Calculated properties

## a-In–Ga–Zn–O with cation ratio In:Ga:Zn = 2:1:1, O atom (bonded to 2 In and 1 Ga; 3.83 Å from the defect) at an O vacancy (charge 0; the missing O was bonded to 3 In and 1 Zn; nearest metals Zn at 1.5 Å, In at 2.1 Å, In at 2.1 Å, In at 2.6 Å and In at 3.5 Å)
LAK on r2SCAN geometries results
remark: such values missed their lab check; a learned potential made the glass; it may ionize in a larger cell
¹⁷O NMR quadrupolar coupling parameter C_Q: 4.95 MHz

## GaN(0001) with OH on three of every four top Ga atoms and H2O on the fourth, with adsorbed B2H6, coverage 0.95 × 10¹⁴ cm⁻², molecular state
ωB97M-V//r2SCAN+rVV10 results
remark: not checked against measurements; the slab has an unscreened polarization field; the surface is metastable, as it has a lower form; at best metastable, as a reacted form is lower in r2SCAN+rVV10
binding energy to the surface (negative if bound): -0.32 eV

## SiO2(101) (α-cristobalite, 4.9 single silanols/nm²), band of the antisymmetric C-H stretch of CH2 bonded to C and N (one mode per cell) at the reacting site after the step O-H* + Hf(NEt2)4 → O-Hf(NEt2)3* + HNEt2, cell covering 1.6 square nanometres
DFT (PBEsol) results
remark: such values missed their lab check in r2SCAN+rVV10; the product may have lower forms
ω_harm: 2974 cm-1

## O_i point defect near the interface of a-La2O3 on a-SiO2, defect bonded to 2 La and 1 Si at q = +2 and to 2 La and 1 Si at q = -2, located in amorphous La2O3 4.4 Å from interface 1
HSE06 hybrid DFT results
remark: one site in one model; a metastable level; includes a wider rearrangement of the stack; the defect moves or rebonds away from this site; not converged with the cell's size; its depth differs with its charge; this method missed its lab check
(+1/0) charge transition level above the a-SiO2 VBM: 2.79 eV
trap level (+1/0) below E_C of a-SiO2: 4.68 eV